r2SCAN predicts that the substitutional Si-Cl pair (both on Cu sites) in copper in Fm-3m, No. 225 (cell with 108 lattice sites, actual separation 4.53 Å, nominal site separation 4.37 Å, 2 mutual host neighbours) has a d_min(Cl-Cu) of 2.52 Å and an off-center displacement of Cl of 0.14 Å.